DFT results

Crystal	Symmetry	Method	Result
Hf2BTe MAX phase	-	r²SCAN	phonon-limited resistivity at 300 K along the best direction in r2SCAN 27.03 μΩ cm; ratio of the highest to the lowest resistivity by direction in r2SCAN 1.45; phonon-limited resistivity at 77 K by Ziman's formula in r2SCAN 4.51 μΩ cm; rise of the phonon-limited resistivity with temperature at 300 K in r2SCAN 0.398 % per K; Drude lifetime of the electrons at 300 K in r2SCAN 9.3 fs; plasma energy in r2SCAN 4.18 eV
Hf2Si3	Pmmn	r²SCAN	phonon-limited resistivity at 300 K along the best direction in r2SCAN 15.69 μΩ cm; ratio of the highest to the lowest resistivity by direction in r2SCAN 2.64; phonon-limited resistivity at 77 K by Ziman's formula in r2SCAN 2.40 μΩ cm; rise of the phonon-limited resistivity with temperature at 300 K in r2SCAN 0.395 % per K; Drude lifetime of the electrons at 300 K in r2SCAN 14.8 fs; plasma energy in r2SCAN 3.99 eV
SmPd5Au4	Cmmm	r²SCAN	phonon-limited resistivity at 300 K along the best direction in r2SCAN 7.23 μΩ cm; ratio of the highest to the lowest resistivity by direction in r2SCAN 1.58; phonon-limited resistivity at 77 K by Ziman's formula in r2SCAN 1.77 μΩ cm; rise of the phonon-limited resistivity with temperature at 300 K in r2SCAN 0.346 % per K; Drude lifetime of the electrons at 300 K in r2SCAN 31.9 fs; plasma energy in r2SCAN 4.16 eV
ScNiAl2	Cmcm	r²SCAN	phonon-limited resistivity at 300 K along the best direction in r2SCAN 11.48 μΩ cm; ratio of the highest to the lowest resistivity by direction in r2SCAN 2.12; phonon-limited resistivity at 77 K by Ziman's formula in r2SCAN 1.83 μΩ cm; rise of the phonon-limited resistivity with temperature at 300 K in r2SCAN 0.389 % per K; Drude lifetime of the electrons at 300 K in r2SCAN 17.3 fs; plasma energy in r2SCAN 4.07 eV
Hf5Mo9N5	P4/mmm	r²SCAN	phonon-limited resistivity at 300 K along the best direction in r2SCAN 17.26 μΩ cm; ratio of the highest to the lowest resistivity by direction in r2SCAN 17.89; phonon-limited resistivity at 77 K by Ziman's formula in r2SCAN 3.26 μΩ cm; rise of the phonon-limited resistivity with temperature at 300 K in r2SCAN 0.399 % per K; Drude lifetime of the electrons at 300 K in r2SCAN 8.8 fs; plasma energy in r2SCAN 4.70 eV
Na3LaTa4O12	Im-3	r²SCAN	phonon-limited resistivity at 300 K along the best direction in r2SCAN 23.36 μΩ cm; ratio of the highest to the lowest resistivity by direction in r2SCAN 1.00; phonon-limited resistivity at 77 K by Ziman's formula in r2SCAN 1.99 μΩ cm; rise of the phonon-limited resistivity with temperature at 300 K in r2SCAN 0.464 % per K; Drude lifetime of the electrons at 300 K in r2SCAN 18.2 fs; plasma energy in r2SCAN 3.39 eV
Ta2V3Ge	P63/mmc	r²SCAN	phonon-limited resistivity at 300 K along the best direction in r2SCAN 80.04 μΩ cm; ratio of the highest to the lowest resistivity by direction in r2SCAN 1.67; phonon-limited resistivity at 77 K by Ziman's formula in r2SCAN 15.70 μΩ cm; rise of the phonon-limited resistivity with temperature at 300 K in r2SCAN 0.370 % per K; Drude lifetime of the electrons at 300 K in r2SCAN 4.5 fs; plasma energy in r2SCAN 3.15 eV
TiVB2	Pmma	r²SCAN	phonon-limited resistivity at 300 K along the best direction in r2SCAN 10.09 μΩ cm; ratio of the highest to the lowest resistivity by direction in r2SCAN 2.53; phonon-limited resistivity at 77 K by Ziman's formula in r2SCAN 0.61 μΩ cm; rise of the phonon-limited resistivity with temperature at 300 K in r2SCAN 0.493 % per K; Drude lifetime of the electrons at 300 K in r2SCAN 16.6 fs; plasma energy in r2SCAN 4.26 eV
HoNiP	P63/mmc	r²SCAN	phonon-limited resistivity at 300 K along the best direction in r2SCAN 25.71 μΩ cm
HoVB4	P6/mmm	r²SCAN	phonon-limited resistivity at 300 K along the best direction in r2SCAN 8.99 μΩ cm; ratio of the highest to the lowest resistivity by direction in r2SCAN 2.46; phonon-limited resistivity at 77 K by Ziman's formula in r2SCAN 0.62 μΩ cm; rise of the phonon-limited resistivity with temperature at 300 K in r2SCAN 0.517 % per K; Drude lifetime of the electrons at 300 K in r2SCAN 26.5 fs; plasma energy in r2SCAN 4.06 eV
Hf2Nb9Tc	Pmm2	r²SCAN	phonon-limited resistivity at 300 K along the best direction in r2SCAN 32.28 μΩ cm; ratio of the highest to the lowest resistivity by direction in r2SCAN 2.57; phonon-limited resistivity at 77 K by Ziman's formula in r2SCAN 8.59 μΩ cm; rise of the phonon-limited resistivity with temperature at 300 K in r2SCAN 0.354 % per K; Drude lifetime of the electrons at 300 K in r2SCAN 3.6 fs; plasma energy in r2SCAN 5.30 eV
Sc3Al8Ge	C2/m	r²SCAN	phonon-limited resistivity at 300 K along the best direction in r2SCAN 11.35 μΩ cm; ratio of the highest to the lowest resistivity by direction in r2SCAN 1.10; phonon-limited resistivity at 77 K by Ziman's formula in r2SCAN 1.17 μΩ cm; rise of the phonon-limited resistivity with temperature at 300 K in r2SCAN 0.395 % per K; Drude lifetime of the electrons at 300 K in r2SCAN 14.6 fs; plasma energy in r2SCAN 5.31 eV